Computed values

Formula & Space group & Case & Theory & Remark & Result \\
\hline
non-crystalline In–Ga–Zn oxide with [In]:[Ga]:[Zn] = 1:3:2 & - & O atom (neighbours Zn at 1.97 Å (which has 4 O), Zn at 2.00 Å (4 O), Zn at 2.07 Å (4 O), In at 2.09 Å (5 O)), defect-free, quenched sample 4, 1 eV broadening, energy scale calibrated to ZnO's measured peak & r2SCAN with a full core hole & such values missed their lab check; a learned potential made the glass & O K-edge absorption onset at a cross section of 0.25 Mb 531.70 eV; absorption-weighted mean photon energy ⟨E⟩ at the O K edge from 528 to 548 eV 538.53 eV; 1st peak energy in O K-XANES (of 3 peaks) 534.4 eV; O K-edge photoabsorption peak location (no. 2 of 3) 537.7 eV; energy position of peak 3 of 3 in the O K-edge absorption spectrum 546.4 eV \\
LaOs4As12 & Im-3 & r2SCAN structure & r2SCAN + Boltzmann transport with a constant relaxation time & this method missed its lab check on Hall coefficients for a constant mean free path & ordinary R$_{H}$ at 295 K (low-field limit, negative if electron-like) 15.4 ×10⁻¹⁰ m³/C \\
amorphous InGaZnO4 & - & Ga atom (bonded to 4 O; 2.58 Å from the defect) at an O vacancy holding two H (charge +2; as one H on metal and a hydroxyl; the missing O was bonded to 1 Ga and 3 Zn; nearest metals Zn at 1.8 Å, Zn at 1.9 Å, Zn at 2.7 Å, Ga at 3.1 Å and In at 3.4 Å) & HSE06 on r2SCAN geometries & such values missed their lab check; a learned potential made the glass & NQCC C_Q for Ga-71 23.3 MHz \\
rutile TiO2 with 1 Al for Ti and 1 Ta for Ti in 8 formula units & - & lowest arrangement found, (001) film at +2% biaxial strain, space group Cm, the ideal rutile cell's axes a ≤ b & DFT-LDA & not checked against measurements; the cell is polar, so this may be a frozen ferroelectric's response; undoped rutile TiO2 comes out much too soft; includes local shifts around the defects & polarization estimated from nominal ionic charges 6.2 μC cm⁻² \\
inward diffusion of H at the Ir(111) surface & - & 1.7 H atoms/nm², from its most stable site on the surface to that up to 2.15 Å deep & BEEF-vdW on rescaled rev-vdW-DF2 geometries & - & effective barrier for the overall process, ZPE not included 1.63 eV \\
Al-doped monoclinic HfO$_{2}$ (P21/c) with Al on 18.8% of cation sites and charge-compensating vacancies on 4.69% of O sites & - & stress-free, one quasi-random Hf26Al6O61 cell & HSE06 on r2SCAN+rVV10 geometries & not checked against measurements & calculated E$_{gap}$ (counting any defect levels) 5.6 eV \\
gaseous SiMeBr3 & - & name: tribromo(methyl)silane & ωB97M-V without VV10//ωB97X-D3(BJ) & - & permanent dipole moment (PDM) 1.78 D \\
isolated system of one neutral chlorine atom and one neutral bismuth atom & - & lowest electronic state found, relative to the separate atoms & scalar-relativistic LDA & not checked against measurements & interaction energy at a separation of 0.3 Å 8212.0 eV; interaction energy at a separation of 0.35 Å 5549.0 eV; interaction energy at a separation of 0.4 Å 3860.5 eV; interaction energy at a separation of 0.45 Å 2752.0 eV; interaction energy at a separation of 0.5 Å 2013.8 eV; interaction energy at a separation of 0.6 Å 1154.0 eV \\
reaction Co(SiCl$_{3}$)(CO)(g) + e⁻ → Co(CO)⁺(g) + SiCl$_{3}$⁻(g) + e⁻ & - & - & r2SCAN-D4//ωB97X-D3(BJ) & not checked against measurements & thermochemical reaction threshold ΔE(0 K) 7.33 eV \\
adsorbate-free W(110) & - & surface W atom (bonded to 10 W, and to Xe of the adsorbate; level with the adsorbate-free surface's top heavy atom) beside reacted XeF2 (split into Xe (on W) and 2 × F (on W)), coverage 0.88 per nm² & r2SCAN on r2SCAN+rVV10 geometries & other products may be lower & ground-state QTAIM charge of W 0.00 e; Bader charge on core-ionised W, counting the hole's positive charge -0.56 e \\
Si & - & complex formed by an interstitial O atom and substitutional Zn, charge -1, spin 1/2, about Cs symmetry, nucleus: Si with 4 Si at 2.36 to 2.37 Å, 5.56 Å from the atom with the most spin & HSE & - & integrated spin magnetization in the atom's Voronoi volume 0.058 electrons; integrated s spin density inside the atomic PAW sphere 0.005 electrons; net p-electron spin within the atom's projector augmented-wave sphere 0.015 electrons; atomic d spin population ρ$_{d}$ (PAW sphere) 0.003 electrons \\
alpha-quartz SiO2 & P3221 & B on Si's site next to Sn on Si's site, charge 0, spin 1/2, about C1 symmetry, nucleus: Si with 4 O at 1.60 to 1.65 Å, 3.11 Å from the atom with the most spin & HSE & the isotropic part lacks core polarization & ²⁹Si A-tensor principal component of least magnitude 15.0 MHz; ²⁹Si A-tensor principal component of second-largest magnitude 16.3 MHz; silicon-29 hyperfine interaction along the principal axis of strongest coupling 17.2 MHz \\
bixbyite In$_{2}$O$_{3}$ & Ia$\bar{3}$ & complex formed by interstitial O and a substitutional Si impurity at the In site, charge 0, spin 1/2, on the In site with 6 O at a mean 2.19 Å, about C1 symmetry, nucleus: O with 4 In at 2.14 to 2.28 Å, 2.6 Å from the atom with the most spin & HSE & this charge is never the stable one & smallest-magnitude principal value of the ¹⁷O hyperfine tensor -3.22 MHz; intermediate-magnitude principal value of the ¹⁷O hyperfine tensor -3.42 MHz; largest-magnitude principal value of the ¹⁷O hyperfine tensor -18.9 MHz; core-polarisation term of the isotropic ¹⁷O HFCC 4.07 MHz \\
gaseous ZnMe(CH2SiMe3) & - & name: methyl(trimethylsilylmethyl)zinc & ωB97M-V//ωB97X-D3(BJ) & - & vertical ionization potential 8.99 eV \\
clean ruthenium (0001) surface & - & tricarbonyl(trimethylenemethane)ruthenium adsorbed on a full inhibitor layer of 3-hexyne (bound by hexyne → C6H9* + ½ H2; 3.2 per nm²), less one molecule per cell,, 1.57 nm² cell, gas at 10 Pa & transition-state theory on rev-vdW-DF2//r2SCAN+rVV10 & not checked against measurements; with estimated vibrations & log10(equilibrium coverage) of the molecularly adsorbed species at 250 °C, as a fraction of sites and with reactions neglected -10.7 \\
amorphous InZnO_x (In/Zn = 5/1) & - & O atom (bonded to 3 In and 1 Zn; 3.29 Å from the defect) at an O vacancy (charge 0; the missing O was bonded to 4 In; nearest metals In at 1.8 Å, In at 2.0 Å, In at 2.8 Å, In at 2.8 Å and In at 3.7 Å) & r²SCAN & not checked against measurements; a learned potential made the glass; the structure isn't a minimum in HSE06; it may ionize in a larger cell; includes a lasting rearrangement of the glass; with the core hole its sign may differ & initial-state O 1s core-level binding energy shift relative to the O average in the defect-free film 0.19 eV; initial-state oxygen 1s core-electron binding energy minus that of the same atom without the defect 0.02 eV \\
gas-phase MgCl(SH) fragmentation yielding MgCl and SH & - & - & ωB97M-V//ωB97X-D3(BJ) & not checked against measurements & 0 K bond dissociation energy 3.60 eV \\
polar orthorhombic (Pca21) ZrO2 with In on 12.5% of the cation sites and Ta on 12.5% of the cation sites & - & stress-free, one quasi-random Zr24In4Ta4O64 cell & r2SCAN+rVV10 & not checked against measurements & one third of the trace of the optical dielectric tensor 5.07 \\
O vacancy in TaN(001)/a-Al$_{2}$O$_{3}$/TaN(001) & - & 5.2 Å from the electrode's outer plane at interface 1, in the amorphous Al2O3, at a site bonded to 3 Al, 8.0×10¹³ per cm² & HSE & one site in one model & defect charge state with E$_{F}$ aligned to the electrode Fermi level 0.00 e; minimum Al–Al separation across the vacancy 2.42 Å \\
graphene-supported Ta_5 cluster & - & lowest form found, unreacted with the surface & rev-vdW-DF2 & the same calculation in r2SCAN+rVV10 missed its lab check & average adatom–adatom binding energy per atom of the cluster, isolated-adatom reference (positive = attractive) 3.61 eV; detachment energy of one atom to an isolated adatom 5.00 eV; energy per atom relative to the bulk metal 2.98 eV; binding energy per atom relative to free atoms (positive = bound) 5.27 eV; energy cost of dividing into two surface-bound clusters with 3 and 2 atoms 5.96 eV \\
4H-SiC & P63mc & interstitial Si, net spin 0 μB at charge +4 and 1 μB at charge +3, in a metastable form at charge +3 & r²SCAN & one charge is never the lowest (negative U); an unsure charge correction; from an extrapolated curve; such values missed their lab check & Franck–Condon relaxation energy in charge state +3 after a vertical transition from charge state +4 0.26 eV; Huang–Rhys factor on the q = +3 potential energy surface, starting from the q = +4 structure 3.7 \\
pseudomorphic Ru on bare TiC(100) & - & 3 monolayers & r2SCAN+rVV10 & - & workfunction 4.26 eV; shortest distance between the first layer and substrate C atoms 1.97 Å; Bader charge per atom in the first layer -0.10 e; absolute Hirshfeld spin moment per atom of the top layer 1.20 μ_B; surface d-band center vs. E$_{F}$, top layer -1.30 eV \\
wurtzite AlN with Ca on 8.33% of the cation sites and Hf on 8.33% of the cation sites & - & (0001) film at 0% biaxial strain, one quasi-random Al40Ca4Hf4N48 cell & DFT-LDA & not checked against measurements & clamped static relative permittivity perpendicular to the c axis 9.08; κ$_{33}$ (static, fixed strain) 11.46 \\
monoclinic Ga$_{2}$O$_{3}$ & - & substitutional As impurity at the O site, charge 0, spin 1/2, on the O site with 3 Ga at a mean 1.91 Å, about Cs symmetry, nucleus: As with 3 Ga at 2.26 to 2.34 Å, part of the defect and with the most spin & r2SCAN on HSE06 geometries & this charge is never the stable one & ⁷⁵As nuclear quadrupole coupling constant 245 MHz; integrated spin magnetization in the atom's Voronoi volume 0.587 electrons \\
gas-phase dissociative attachment (e + C$_{6}$F$_{12}$O → CF$_{3}$⁻ + CF$_{3}$CFC(O)CF$_{2}$CF$_{3}$) & - & parent molecule: perfluoro(2-methyl-3-pentanone) & r2SCAN-D4//ωB97X-D3(BJ) & not checked against measurements & thermochemical reaction threshold ΔE(0 K) 1.47 eV \\
amorphous Si3N4 with 4.3 NH2 and 4.3 NH per nm² & - & reaction N-H* + Ru(PhEt)(Et-chd) → N-Ru(Et-chd)(PhEt·H)* (Ru(PhEt)(Et-chd) = (1-ethyl-1,4-cyclohexadiene)(ethylbenzene)ruthenium) at a full inhibitor layer of acetylacetone (enol) (bound by Hacac + NH2* → C5H7O2* + NH3; 3.4 per nm²), less one molecule per cell,, 1.16 nm² cell, gas at 10 Pa & transition-state theory on rev-vdW-DF2//r2SCAN+rVV10 & not checked against measurements; a higher saddle may lie on the way; its edge-sharing tetrahedra may be unusually reactive; one patch of a glass that a learned potential made; the product can fall back, so it assumes a further step that takes 1 s; the slab has a lower form; with estimated vibrations & log10 of net reaction events per site per second at 150 °C, disregarding competing reactions -40.4; log10 of net reaction events per site per second at 250 °C, disregarding competing reactions -35.7; log10 of net reaction events per site per second at 350 °C, disregarding competing reactions -32.5 \\
Si–N bond scission by N(CH$_{3}$)$_{4}$⁺/OH⁻ in water for the SiF$_{3}$-NHSiH$_{3}$ cluster model of silicon nitride & - & 3 further explicit waters, etchant at 1 mol/L, its parts already together, associative path & ωB97M-V/C-PCM//B3LYP-D4 & this method missed its lab check; the change with temperature is unreliable; ωB97M-V's Si-N barriers are far below those from measured etch rates & log10 of the Eyring rate constant per bond (s⁻¹) at 80 °C and 1 M preassociated etchant 3.0 \\
elementary step CH$_{2}$CH(CH)O* + * → CH$_{2}$CH(C)O* + H* on Mo(111) & - & - & r2SCAN+rVV10//rev-vdW-DF2 & not checked against measurements & reaction energy relative to isolated adsorbed species, without coadsorbate interactions -0.79 eV \\
amorphous InZnO_x (In/Zn = 1/1) & - & O atom (neighbours Zn at 1.95 Å (which has 4 O), Zn at 1.96 Å (5 O), In at 2.14 Å (4 O), In at 2.62 Å (6 O); 2.73 Å from the defect) at interstitial H (charge -1; as H on metal; nearest metals In at 1.8 Å, Zn at 2.3 Å, Zn at 2.6 Å, Zn at 2.7 Å and In at 3.2 Å) & HSE06 on r2SCAN geometries & such values missed their lab check; a learned potential made the glass; usually not the lowest form at this charge & C_Q(¹⁷O) -1.42 MHz; EFG tensor asymmetry 0.57 \\
amorphous In-Ga-Zn oxide (In:Ga:Zn = 4:2:3) & - & O atom (bonded to 2 In and 1 Ga; 2.85 Å from the defect) at an O vacancy (charge 0; the missing O was bonded to 3 In and 1 Zn; nearest metals In at 1.8 Å, Zn at 1.8 Å, In at 2.5 Å, In at 3.1 Å and Zn at 3.6 Å) & r²SCAN & not checked against measurements; a learned potential made the glass; with the core hole its sign may differ & initial-state O 1s core-level binding energy shift relative to the O average in the defect-free film 0.14 eV; initial-state oxygen 1s core-electron binding energy minus that of the same atom without the defect 0.16 eV \\
gas-phase conversion of TaCl$_{5}$ to Ta(HCOO)Cl$_{4}$ via protonolysis by HCOOH with release of HCl & - & - & transition-state theory with Eckart tunneling on ωB97M-V//ωB97X-D3(BJ) & this method missed its lab check on rates & log10 of the high-pressure-limit rate constant (cm³ molecule⁻¹ s⁻¹) at 100 °C -12.9; log10 of the high-pressure-limit rate constant (cm³ molecule⁻¹ s⁻¹) at 200 °C -13.0; log10 of the high-pressure-limit rate constant (cm³ molecule⁻¹ s⁻¹) at 300 °C -13.0; log10 of the high-pressure-limit rate constant (cm³ molecule⁻¹ s⁻¹) at 400 °C -13.0 \\
tetragonal Au$_{2}$Be & I4/mmm & averaged over orientations, single crystal with fully diffuse surfaces & r2SCAN + a Boltzmann size-effect model & not checked against measurements; its bulk resistivity comes from a calculation that missed its lab check & square-wire resistivity at 295 K and 5 nm linewidth 25.1 μΩ·cm; square-wire resistivity at 295 K and 10 nm linewidth 16.5 μΩ·cm; square-wire resistivity at 295 K and 20 nm linewidth 12.2 μΩ·cm; square-wire resistivity at 295 K and 50 nm linewidth 9.68 μΩ·cm \\